At the RPBE on r²SCAN geometries level, substitutional copper on an tantalum site in a-Ta50N32O18 (mean over sites) (remark: not checked against measurements; a learned potential made the glass; only 2 sites gave a value; sites were chosen for an easy hop of the host's atom) shows a vacancy binding energy, E_b, with a neighbouring Ta vacancy (positive if attractive) of -0.05 eV.

According to r2SCAN, substitutional gallium on an tantalum site in a-Ir45Ta55 (mean over sites) (remark: not checked against measurements; a learned potential made the glass; only 2 sites gave a value; sites were chosen for an easy hop of the host's atom) has a vacancy binding energy, E_b, with a neighbouring Ta vacancy (positive if attractive) of -0.30 eV.

According to PBEsol on r²SCAN geometries, substitutional indium on an tantalum site in a-Cu50Ta50 (mean over sites) (remark: not checked against measurements; a learned potential made the glass; only 2 sites gave a value; sites were chosen for an easy hop of the host's atom) has a vacancy binding energy, E_b, with a neighbouring Ta vacancy (positive if attractive) of 0.45 eV and a jump barrier into an adjacent tantalum vacancy of 0.14 eV.

At the r2SCAN level, substitutional gallium on an tantalum site in a-Ta39Al14N47 (mean over sites) (remark: not checked against measurements; a learned potential made the glass; some hops don't start from their lowest state; sites were chosen for an easy hop of the host's atom) shows a vacancy binding energy, E_b, with a neighbouring Ta vacancy (positive if attractive) of -0.14 eV, a jump barrier into an adjacent tantalum vacancy of 0.16 eV and an E_a(vacancy hop) − E_a(Ta self-hop), from barrier difference minus vacancy binding of -1.37 eV.

At the RPBE on r²SCAN geometries level, substitutional iridium on an tantalum site in a-Ta4N5 (mean over sites) (remark: not checked against measurements; a learned potential made the glass; some hops differ from the host atom's; only 2 sites gave a value; sites were chosen for an easy hop of the host's atom) shows a vacancy binding energy, E_b, with a neighbouring Ta vacancy (positive if attractive) of -0.60 eV.

According to PBEsol on r²SCAN geometries, substitutional silicon on an tantalum site in a-TaC (mean over sites) (remark: not checked against measurements; a learned potential made the glass; some hops differ from the host atom's; only 1 site gave a value; sites were chosen for an easy hop of the host's atom) has a vacancy binding energy, E_b, with a neighbouring Ta vacancy (positive if attractive) of 0.47 eV and an E_a(vacancy hop) − E_a(Ta self-hop), from barrier difference minus vacancy binding of -2.00 eV.

At the r2SCAN level, substitutional platinum on an tantalum site in a-Ta50N32O18 (mean over sites) (remark: not checked against measurements; a learned potential made the glass; only 2 sites gave a value; sites were chosen for an easy hop of the host's atom) shows a vacancy binding energy, E_b, with a neighbouring Ta vacancy (positive if attractive) of 0.00 eV and an E_a(vacancy hop) − E_a(Ta self-hop), from barrier difference minus vacancy binding of 0.72 eV.

At the r2SCAN level, substitutional zirconium on an tantalum site in a-Ta50N32O18 (mean over sites) (remark: not checked against measurements; a learned potential made the glass; sites were chosen for an easy hop of the host's atom) shows a vacancy binding energy, E_b, with a neighbouring Ta vacancy (positive if attractive) of 0.38 eV, a jump barrier into an adjacent tantalum vacancy of 0.85 eV and an E_a(vacancy hop) − E_a(Ta self-hop), from barrier difference minus vacancy binding of -1.02 eV.

At the r2SCAN level, substitutional palladium on an tantalum site in a-Ta50N32O18 (mean over sites) (remark: not checked against measurements; a learned potential made the glass; some hops differ from the host atom's; only 2 sites gave a value; sites were chosen for an easy hop of the host's atom) shows a vacancy binding energy, E_b, with a neighbouring Ta vacancy (positive if attractive) of -0.05 eV and an E_a(vacancy hop) − E_a(Ta self-hop), from barrier difference minus vacancy binding of 0.14 eV.

According to PBEsol on r²SCAN geometries, substitutional rhenium on an tantalum site in a-TaB2 (mean over sites) (remark: not checked against measurements; a learned potential made the glass; sites were chosen for an easy hop of the host's atom) has a vacancy binding energy, E_b, with a neighbouring Ta vacancy (positive if attractive) of 0.00 eV, a jump barrier into an adjacent tantalum vacancy of 1.63 eV and an E_a(vacancy hop) − E_a(Ta self-hop), from barrier difference minus vacancy binding of -0.34 eV.

According to RPBE on r²SCAN geometries, substitutional zinc on an tantalum site in a-Cu50Ta50 (mean over sites) (remark: not checked against measurements; a learned potential made the glass; only 2 sites gave a value; sites were chosen for an easy hop of the host's atom) has a vacancy binding energy, E_b, with a neighbouring Ta vacancy (positive if attractive) of 0.04 eV and a jump barrier into an adjacent tantalum vacancy of 0.21 eV.